First-principles data

At the HISS + one-dimensional multiphonon theory with HSE06 coupling level, interstitial Co in monoclinic HfO2 (P21/c) (net spin 1 μB at charge -2 and 0 μB at charge -3) (remark: one charge is never the lowest (negative U); may be a broken-symmetry spin state; other routes probably dominate; such values missed their lab check badly, and real capture can be far faster) shows a direct multiphonon capture cross-section at 300 K (electron capture at charge -2) of 4.9e-22 cm².

At the HISS + one-dimensional multiphonon theory with HSE06 coupling level, the Pt interstitial (Pt_i) in beta-silicon nitride (N↑ − N↓ equivalent to 1 μB at q = +1 and 0 μB at q = 0) (remark: the carrier changes its orbital on the way; one vibration describes it poorly; from an extrapolated curve; other routes probably dominate; depends on where the coupling is taken; such values missed their lab check badly, and real capture can be far faster) shows a direct multiphonon capture cross-section at 300 K (hole capture at charge 0) of 4.7e-22 cm².

According to DD-r²SCAN + one-dimensional multiphonon theory with HSE06 coupling, Os on the Si site (Os_Si) in 4H-silicon carbide (No. 186) (at the h site of Si, total magnetic moment 0 μ_B for q = 0 and 1 μ_B for q = -1) (remark: such values missed their lab check badly, and real capture can be far faster) has a direct multiphonon capture cross-section at 300 K (electron capture at charge 0) of 4e-15 cm².

At the DD-r²SCAN + one-dimensional multiphonon theory with HSE06 coupling level, the F interstitial (F_i) in IGZO (InGaZnO4) (No. 10) (no cation disorder, net spin moment per supercell 1 μB in charge state 0 and 0 μB in charge state -1) (remark: the carrier changes its orbital on the way; one vibration describes it poorly; other routes probably dominate; such values missed their lab check badly, and real capture can be far faster) shows a direct multiphonon capture cross-section at 300 K (electron capture at charge 0) of 1.7e-17 cm².